DFT results

V6TeSe [P3], at 12 GPa | HSE | calculated band gap: 0.00 eV
C22H8NiO6S12 [P21/c], at 1.5 GPa | r2SCAN+D3(BJ) | calculated band gap: 0.62 eV
Hg2MgZn3S6 [Pm] | PBE0-1/3 | calculated band gap: 3.11 eV
Ca₂NbN₃ [C2/c] | r²SCAN | calculated band gap: 2.67 eV
Fe2PtNi5 [Cmmm] | GGA-PBEsol | calculated band gap: 0.00 eV
IrCo3Ni [Imm2], +2% biaxial strain in the (010) plane, other dimensions held | SOGGA | calculated band gap: 0.00 eV
CH₆N₄O₄ [P2₁/c] | rVV10 | calculated band gap: 2.33 eV
CuSc₂AlO₅ [P3m1], with the lattice vectors of CuGa₂AlO₅ | HSE | calculated band gap: 1.69 eV
PdAu5Ag4 [Cmmm] | HSE | calculated band gap: 0.00 eV
ordered Hf₀.₁₂₅Ti₀.₈₇₅O₂ [P1], -2% uniaxial strain parallel to [001] | TASK | calculated band gap: 3.25 eV
Ta₂Nb₃Ti₂ [R-3m], with the lattice vectors of Ta₂W₃Ti₂ | HISS | calculated band gap: 0.00 eV
PbS (lead sulfide) [P6₃mc], +2% (0001) biaxial strain, out-of-plane dimension fixed | HSE | calculated band gap: 0.77 eV; vs experimental value: unstrained PbS (NaCl type, Fm-3m): band gap 0.42 eV
Cs₂SiF₆ (cesium hexafluorosilicate) [Fm-3m], +2% (111) biaxial strain, out-of-plane dimension fixed | HSE | calculated band gap: 8.87 eV
ordered Hf₀.₈Zr₀.₂S₂ [C2/m], applied [010]–[001] shear of +4.5% | evGW0@r2SCAN | calculated band gap: 1.95 eV
Ga₅Sb₂AsS₃ [Pmm2] | HISS | calculated band gap: 1.19 eV
Mo₃S₄Se₂ [Cm] | r2SCAN+rVV10 | calculated band gap: 1.04 eV